First-principles data

* TmBi2O4Br in P4/mmm, hole transport: HSE thermopower at 900 K for a doping level of 1e+18 cm⁻³ 724 μV K⁻¹, thermopower at 900 K for a doping level of 1e+19 cm⁻³ 526 μV K⁻¹, thermopower at 900 K for a doping level of 1e+20 cm⁻³ 331 μV K⁻¹, thermopower at 900 K for a doping level of 1e+21 cm⁻³ 155 μV K⁻¹